r2SCAN with semicore states predicts that the 96 O atoms in InGaZnO$_{4}$ (amorphous, low density, 5.24 g/cm³) (defect-free, quenched sample 4) (remark: such values missed their lab check; a learned potential made the glass) has a mean absolute ¹⁷O NQCC (C_Q) over all O nuclei of 4.26 MHz, a mean oxygen-17 quadrupolar coupling magnitude C_Q for the 69 atoms with 3 metal nearest neighbours of 4.96 MHz and a mean oxygen-17 quadrupolar coupling magnitude C_Q for the 27 atoms with 4 metal nearest neighbours of 2.46 MHz.